Simulation summary

compound & symmetry & system & theory & elastic constant C44 [GPa] \\
\hline
NaLiNbO$_2$ & P3m1, trigonal & - & MACE-MPA-0 (machine-learned potential) & 11.45 \\
ZnSe & P6$_3$mc, hexagonal & constrained to the ZnS lattice & Stillinger-Weber (force field) & 66.39 \\